triclinic Na₃CaMg₅Al₃P₈ [P1, triclinic] by DFT-r2SCAN → calculated density 2.23 g/cc, decomposition energy ΔE_d (compound minus competing phases) 10 meV/atom, cohesion energy 3.46 eV/atom
triclinic Ag₁₅Al₁₆Se₂₄S₈Br [P1, triclinic] by r²SCANh → calculated density 4.66 g/cc, decomposition energy ΔE_d (compound minus competing phases) 35 meV/atom
rhombohedral NiSc₈In₂₂TcS₄₈ [R3, rhombohedral] by DFT-r2SCAN → calculated density 4.38 g/cc, decomposition energy ΔE_d (compound minus competing phases) 56 meV/atom, cohesion energy 4.03 eV/atom, D(E_F) 0.00 per eV per atom
LuAu3Sc2O6 [P63/mcm] by DFT-r2SCAN → calculated density 9.13 g/cc, cohesion energy 5.70 eV/atom
YZr2VO8 [P2/c] by DFT-r2SCAN → calculated density 5.34 g/cc, decomposition energy ΔE_d (compound minus competing phases) 51 meV/atom, cohesion energy 7.04 eV/atom
orthorhombic Cs₄Te₃Se [Pbam, orthorhombic] by r²SCAN+rVV10 → calculated density 4.91 g/cc, decomposition energy ΔE_d (compound minus competing phases) 3 meV/atom, cohesion energy 2.79 eV/atom
Ruddlesden–Popper Ba₃Sn₂O₇ by DFT-r2SCAN → calculated density 6.81 g/cc, cohesion energy 5.26 eV/atom
tetragonal La₂GeS [I4₁/amd, tetragonal] by DFT-r2SCAN → calculated density 5.59 g/cc, decomposition energy ΔE_d (compound minus competing phases) -11 meV/atom, cohesion energy 5.42 eV/atom, D(E_F) 0.19 per eV per atom
Th7Sc3Pt7Au3Pb7Sn3 [R3m] by r²SCAN+rVV10 → calculated density 11.99 g/cc, decomposition energy ΔE_d (compound minus competing phases) 36 meV/atom, cohesion energy 5.71 eV/atom
orthorhombic Er₃Ru₂Ge₃ [Cmcm, orthorhombic] by DFT-r2SCAN → calculated density 9.83 g/cc, D(E_F) 0.36 per eV per atom
orthorhombic Li₇Pt₂Ag₉Sn₆ [Pmm2, orthorhombic] by DFT-r2SCAN → calculated density 8.41 g/cc, decomposition energy ΔE_d (compound minus competing phases) 31 meV/atom, cohesion energy 3.13 eV/atom, D(E_F) 0.26 per eV per atom
monoclinic CaTh(PO₄)₂ [Pc, monoclinic] by DFT-r2SCAN → calculated density 5.29 g/cc, decomposition energy ΔE_d (compound minus competing phases) 13 meV/atom, cohesion energy 6.33 eV/atom; vs experiment: CaTh(PO4)2 (brabantite, monazite type, P21/c): density 5.27 g/cm³ (calculated from cell)
monoclinic Zr₅Se₈ [Cm, monoclinic] by r²SCAN+rVV10 → calculated density 5.89 g/cc, decomposition energy ΔE_d (compound minus competing phases) 78 meV/atom, cohesion energy 5.48 eV/atom, D(E_F) 0.45 per eV per atom
rhombohedral MgAuScO₃ [R3̄m, rhombohedral] by DFT-r2SCAN → calculated density 6.64 g/cc, decomposition energy ΔE_d (compound minus competing phases) 37 meV/atom, cohesion energy 5.52 eV/atom
tetragonal TiTaReAu [P4/nmm, tetragonal] by DFT-PBEsol → calculated density 15.89 g/cc, decomposition energy ΔE_d (compound minus competing phases) 5 meV/atom, D(E_F) 0.35 per eV per atom
Y2NiRhBi2 [P-4m2] by DFT-r2SCAN → calculated density 8.95 g/cc, decomposition energy ΔE_d (compound minus competing phases) 9 meV/atom, cohesion energy 4.61 eV/atom, D(E_F) 0.71 per eV per atom
tetragonal CdZnS₂ [I4̄2d, tetragonal] by r²SCAN+rVV10 → calculated density 4.57 g/cc, decomposition energy ΔE_d (compound minus competing phases) 6 meV/atom, cohesion energy 3.15 eV/atom
full-Heusler Fe₂MnSi by DFT-r2SCAN → calculated density 7.50 g/cc, decomposition energy ΔE_d (compound minus competing phases) 85 meV/atom, cohesion energy 4.49 eV/atom, D(E_F) 0.58 per eV per atom
monoclinic Pb₂Mn₃O₈ [C2/m, monoclinic] by r²SCAN+U+rVV10 → calculated density 6.96 g/cc, decomposition energy ΔE_d (compound minus competing phases) -3 meV/atom
orthorhombic TaRhGe [Pnma, orthorhombic] by DFT-r2SCAN → calculated density 12.95 g/cc, decomposition energy ΔE_d (compound minus competing phases) 27 meV/atom, cohesion energy 6.35 eV/atom, D(E_F) 0.17 per eV per atom
Ra3Pb2O3 [P4/nmm] by r²SCAN+rVV10 → calculated density 9.48 g/cc, decomposition energy ΔE_d (compound minus competing phases) 22 meV/atom, cohesion energy 4.40 eV/atom, D(E_F) 0.16 per eV per atom
tetragonal HfTi₂O₆ [I4₁/amd, tetragonal] by r²SCAN+rVV10 → calculated density 5.60 g/cc, decomposition energy ΔE_d (compound minus competing phases) 49 meV/atom, cohesion energy 7.23 eV/atom
hexagonal Ta₂Co₃Be [P6₃/mmc, hexagonal] by DFT-r2SCAN → calculated density 12.57 g/cc, decomposition energy ΔE_d (compound minus competing phases) 77 meV/atom, cohesion energy 5.82 eV/atom, D(E_F) 0.94 per eV per atom
monoclinic CsV₂Sb₂ [C2/m, monoclinic] by r²SCAN+rVV10 → calculated density 5.70 g/cc, decomposition energy ΔE_d (compound minus competing phases) 91 meV/atom, cohesion energy 3.58 eV/atom, D(E_F) 0.31 per eV per atom
orthorhombic NiIrSb₃ [Pnma, orthorhombic] by DFT-PBEsol → calculated density 10.20 g/cc, decomposition energy ΔE_d (compound minus competing phases) 205 meV/atom, D(E_F) 0.48 per eV per atom
rhombohedral Ba₃Ge₄Te [R3c, rhombohedral] by r²SCAN+rVV10 → calculated density 4.98 g/cc, decomposition energy ΔE_d (compound minus competing phases) 86 meV/atom, cohesion energy 4.10 eV/atom
tetragonal CaSnAs₂ [I4̄2d, tetragonal] by DFT-r2SCAN → calculated density 4.30 g/cc, decomposition energy ΔE_d (compound minus competing phases) 102 meV/atom, cohesion energy 3.37 eV/atom
orthorhombic CdTiO₃ [Pnma, orthorhombic] by DFT-r2SCAN → calculated density 6.30 g/cc, cohesion energy 5.38 eV/atom; vs experiment: density 6.5 g/cm³ (orthorhombic, 298 K)
rhombohedral CsSc₇In₆Te₁₄ [R3̄, rhombohedral] by r²SCAN+rVV10 → calculated density 5.58 g/cc, cohesion energy 3.95 eV/atom, D(E_F) 0.044 per eV per atom
monoclinic Ta₁₇C₉N₁₀ [C2/m, monoclinic] by DFT-r2SCAN → calculated density 13.70 g/cc, decomposition energy ΔE_d (compound minus competing phases) 68 meV/atom, cohesion energy 7.94 eV/atom, D(E_F) 0.28 per eV per atom
trigonal Co₃Be₂Al [P3̄m1, trigonal] by DFT-r2SCAN → calculated density 6.45 g/cc, decomposition energy ΔE_d (compound minus competing phases) 50 meV/atom, cohesion energy 4.48 eV/atom, D(E_F) 0.52 per eV per atom
tetragonal TiNb₂Mo₂Tc₂ [I4/mmm, tetragonal] by DFT-r2SCAN → calculated density 9.30 g/cc, cohesion energy 6.27 eV/atom, D(E_F) 0.331 per eV per atom